{"formula": "Cs2CdSiSe4", "sg": "C2/c", "xc": "HSE06", "computed lowest direct bandgap [eV]": 2.59}
{"formula": "orthorhombic SmMoO3 (samarium molybdenum oxide)", "sg": "Pnma", "xc": "r2SCAN+U", "remark": "4f moments left out", "max. atomic moment [μ_B]": 1.68, "saturation magnetic polarisation Js [T]": 0.00, "ferromagnetic stabilization energy relative to the lowest competing magnetic order [meV per magnetic atom]": -67}
{"formula": "cubic trifluoroamine oxide", "sg": "Pa-3", "case": "element: F", "xc": "BSE on r2SCAN", "Bethe-Salpeter exciton binding energy Eb of the first F 1s absorption peak [eV]": 7.1, "linear dichroism in F K-edge XAS [Mb]": 0.00}
{"formula": "cubic hafnium tungstate", "xc": "r2SCAN", "net spin moment [μB per atom]": 0.0}